Calculated properties

| compound | space group | case | theory | remark | result |
|---|---|---|---|---|---|
| Mg2CdZnSe4 | P4/mmm | -0.75% equibiaxial strain in (110) | SevenNet-0 (machine-learned potential) | - | energy relative to the unstrained cell 0.881 meV/atom; mean in-plane stress, positive in tension -0.883 GPa |
| Mo8CoSi2Sb4 | I-42m | - | GGA-PBE | - | formation energy 0.00 eV/atom |
| CsNaCd8P6 | Pmmm | - | GGA-PBE | doubtful: the gap is so narrow that the bands may be crossed or inverted | calculated smallest direct gap 0.122 eV |
| Ag2MnSi | Fm-3m | - | GGA-PBEsol | - | density 8.045 g/cm³; mean distance to the nearest neighbour 2.716 Å; lattice constant a 6.271 Å; mean distance from the Ag site to its 8 nearest neighbours 2.716 Å |
| Rh2Cu3Al3 | P-6m2 | - | revTPSS | - | density of states within about 0.2 eV of the Fermi level 0.443 states/eV per atom |
| Na6S5O | P3 | - | GGA-PBEsol | - | lowest optical phonon at the zone centre (negative if imaginary) 53.36 cm⁻¹ |
| GeBiSbTe4 | - | two-dimensional (2D) nanosheet | HSE06 | doubtful | electron affinity 4.16 eV |
| ReMoO5 | Cc | -1% equibiaxial strain in (100) | MACE-MPA-0 (machine-learned potential) | - | energy relative to the unstrained cell 1.818 meV/atom; mean in-plane stress, positive in tension -2.470 GPa |
| La2NF2Br | P-6m2 | - | HSE06@PBE | doubtful | calculated smallest direct gap 4.849 eV |
| ZnSnO2 | P4mm | under 2 GPa pressure | LDA | - | volume 14.9 Å³/atom |
| ordered Ge0.5Si0.5C | P6_3mc | keeping the SnSiC2 lattice | GGA-PBE | - | bulk modulus 86 GPa |
| ordered Si0.625Ge0.375 | P-43m | under 1 GPa pressure | Tersoff (force field) | - | volume 20.7 Å³/atom |
| AlB3P4 | Imm2 | - | LDA | doubtful | density of states within about 0.2 eV of the Fermi level 0.043 states/eV per atom |
| HfSiC2 | R3m | - | PET-OMat-S+D3(BJ) (machine-learned potential) | - | lowest optical phonon at the zone centre (negative if imaginary) 121.9 cm⁻¹ |
| Al2InGaO6 | P-3m1 | - | MACE-MPA-0 (machine-learned potential) | - | formation energy -2.47 eV/atom |
| Ba4FeNiO8 | Pc | (001) plane strained biaxially by +2.25%, remaining dimensions unchanged | GGA-PBE | - | largest spin moment on one atom 2.577 μB; energy relative to the unstrained cell 6.576 meV/atom; mean in-plane stress, positive in tension 2.756 GPa |
| Ti2NbTa2C5 | C2/m | - | GGA-PBE | - | density of states within about 0.2 eV of the Fermi level 0.333 states/eV per atom |
| TaVC2 | P-6m2 | +1% uniaxial strain along [0001] | MS2 | doubtful | mean Fermi velocity 3.485 10⁵ m/s |
| ordered Hf0.5Ti0.5Se2 | Cmmm | under 6 GPa pressure | GGA-PBEsol | - | volume 22.1 Å³/atom |
| GaInAsSb | Pmm2 | +2% uniaxial strain along [010] | PET-OMat-S (machine-learned potential) | - | energy relative to the unstrained cell 2.602 meV/atom; uniaxial stress, positive in tension 1.390 GPa |
| Pb4SiC3 | P3m1 | - | rev-vdW-DF2 | - | density 8.819 g/cm³; mean distance to the nearest neighbour 2.269 Å; lattice constant a 3.717 Å; lattice constant c 14.05 Å; mean distance from the Pb site to its 3 nearest neighbours 2.456 Å |
| CaFeOS | Cmc21 | - | HSE06 | - | largest spin moment on one atom 3.444 μB |
| ScInGaN3 | Cm | - | LDA | doubtful: it includes the strain energy of another functional's geometry | formation energy -0.96 eV/atom |
| Zr2PtNiSi2 | P2_1/m | - | GGA-PBE | - | density of states within about 0.4 eV of the Fermi level 0.409 states/eV per atom |